compound, space group, system, theory, result
NaCdF3, R3c, -, TASK, median energy of the optical transitions 16.54 eV
Ag2GeSTe2, Cmc21, uniaxial [100] strain of -1.6%, r2SCAN, "median energy of the optical transitions 2.844 eV; energy relative to the unstrained cell 0.755 meV/atom; uniaxial stress, positive in tension -0.524 GPa"
LaAlSe2, Cm, at p = 6 GPa, r2SCAN0, median energy of the optical transitions 5.115 eV
Pb6S2SeTe3, C2/m, +1.5% equibiaxial strain in (001), r2SCAN, "median energy of the optical transitions 2.599 eV; energy relative to the unstrained cell 2.954 meV/atom; mean in-plane stress, positive in tension 1.023 GPa"